[RPBE on rescaled r2SCAN geometries] niobium monocarbide (Fm3̄m, no. 225), one B atom captured by the Nb monovacancy, B next to 3 C (remark: not checked against measurements): ZPE-uncorrected E_bind(B_i–vacancy) with attraction taken as positive = 3.13 eV, trapping energy of interstitial boron at the vacancy (positive if trapping is favourable, including r2SCAN zero-point energy) = 3.14 eV
[ωB97X-D3(BJ)] the reactant complex of the gas-phase abstraction Zn(C2H5)2 + CH3 → Zn(C2H4)(C2H5) + CH4, doublet: distance between the C and H atoms whose bond is broken in the reaction = 1.10 angstrom, Mayer bond index of the C-H bond that the reaction cleaves = 0.97, C-H bond distance (bond that forms during the reaction) = 2.96 angstrom, Mayer bond order of the C–H bond formed in the reaction = 0.00
[ωB97M-V//ωB97X-D3(BJ)] gas-phase dissociation CoCp(CO)(NCMe) → Co(CO)(NCMe) + Cp, NCMe: acetonitrile (remark: not checked against measurements; a ground state's spin is unsure): bond dissociation energy D_0 = 2.70 eV
[PBEsol ΔSCF on r2SCAN+rVV10 geometries] bare Si0.5Ge0.5(100), with buckled dimers (p(2×2)), surface Si atom (bonded to Si and 2 Ge, and to Cl and Ti of the adsorbate; 0.7 Å below the adsorbate-free surface's top heavy atom) beside reacted TiCl4 (split into Cl3Ti (on Ge and Si) and Cl (on Si)), coverage 0.82 per nm² (remark: its lab check passed, but had no case like this; one random arrangement of the alloy; other products may be lower): BE(Si 2p3/2) relative to E_vac of the surface prior to adsorption (single-line experimental calibration) = 105.07 eV, silicon 2p3/2 core-electron binding energy shift (ΔCEBE) from the same level in the substrate = 0.77 eV